ZrNH in F-43m, neutral point defect V_H, 48-atom cell
functional: rMGGAC
computed largest energy gap near the Fermi level: 2.131 eV
computed HOMO-LUMO gap: 0.000 eV

Ru2Ni3Cu2 in R-3m
functional: MACE-MPA-0 (machine-learned potential)
second-order elastic constant C44: 83.65 GPa
Poisson's ratio (Voigt–Reuss–Hill average): 0.300
polycrystalline longitudinal sound velocity: 5.884 km/s
transverse acoustic velocity v_T in polycrystalline form: 3.147 km/s
Θ_D (elastic): 452.9 K

Ca4MgAu in F-43m, point defect Ag_Mg, 1 in 4
functional: DFT-r2SCAN
energy of substitution: -0.14 eV

Rb2OsCl4Br2 in I4/mmm
functional: DFT (LDA)
D(E) averaged from about 0.2 eV below to about 0.2 eV above E_F: 0.625 states/eV per atom
spin polarization near the Fermi level: -95.42 %
maximum spin magnetic moment on a single atom: 1.408 μB